DFT results

crystal & symmetry & case & functional & remark & formation energy per atom [eV/atom] \\
\hline
La6Co2Pd & P-31m & P-31m order with 33% unlike pairs & BEEF-vdW & - & -0.19 \\
ordered V$_{6}$MoSi$_{0.5}$Ge$_{0.5}$ & Fm-3 & - & r2SCAN meta-GGA & - & -0.21 \\
CuGeP$_{2}$ & Ama2 & - & DFT (PBEsol) & - & -0.05 \\
Al$_{3}$InBP$_{5}$ & R3m & - & PET-MAD-S 1.6 (machine-learned potential) & - & -0.40 \\
AlWS$_{4}$ & Cmmm & - & r2SCAN meta-GGA & - & -0.67 \\
CdSiN2 & R-3m & - & MACE-MPA-0 (machine-learned potential) & - & 0.41 \\
ordered Ba$_{0.5}$Ca$_{0.5}$Mg$_{2}$Sb$_{2}$ & Cmmm & - & DFT (PBEsol) & - & -0.65 \\
YAsS & Pnma & - & HSE06 hybrid DFT & doubtful: it includes the strain energy of another functional's geometry & -1.76 \\
IrLi$_{2}$KH$_{6}$ & P-3m1 & - & HSE06 hybrid DFT & - & -0.49 \\
ordered Zn$_{0.4}$Cd$_{0.2}$Hg$_{0.4}$Se$_{0.4}$Te$_{0.6}$ & P1 & ordered, space group P1, 54% unlike pairs & PET-OMAD-S (machine-learned potential) & - & -0.34 \\
LaCuO3 & Pm-3m & - & RPA@r²SCAN & doubtful: it includes the strain energy of another functional's geometry & -2.12 \\
Pd$_{5}$MnP & P4/mmm & - & MACE-MPA-0 (machine-learned potential) & - & -0.42 \\